DFT results

ωB97M-V//ωB97X-D3(BJ) predicts that the gas-phase reaction Si(CH3)3(NHSi(CH3)3) + cyclo[CH2SiH2CH2SiH2] → Si(CH3)3(CH2SiH2CH2SiH2NHSi(CH3)3) (second reactant: a molecular model of a carbosilane ring of two Si; surface modeled: a low-k organosilicate) (remark: not checked against measurements) has an activation enthalpy at 298 K relative to the separated reactants on the singlet surface of 155.8 kJ mol⁻¹.

r2SCAN-D4//ωB97X-D3(BJ) gives the gas-phase proton-transfer reaction SiBr4 + HI → SiBr3I + HBr (remark: the same calculation in ωB97M-V missed its lab check on activation energies) an activation enthalpy at 298 K relative to the separated reactants on the singlet surface of 156.8 kJ mol⁻¹.

r2SCAN+rVV10//PBE0-D3(BJ) gives the gas-phase reaction Si(CH3)3(OCH(CH2N(CH3)2)(CH3)) → CH3N(CH3)CH2C(CH3)O + SiH(CH3)3 (remark: the same calculation in ωB97M-V missed its lab check on main-group barriers) an activation enthalpy at 298 K (one step) of 271.0 kJ mol⁻¹.

PBE0-D3(BJ) predicts that the gas-phase reaction BMe3 + H2O → BMe2(OH) + CH4 (remark: not checked against measurements; the barrier from the reactants' complex may be much higher) has a Δ‡H (one step, 298 K, from separated reactants) of 76.0 kJ mol⁻¹ and a S(TS) − ΣS(separated reactants) at 298 K and 1 bar, one step of -163 J/(mol K).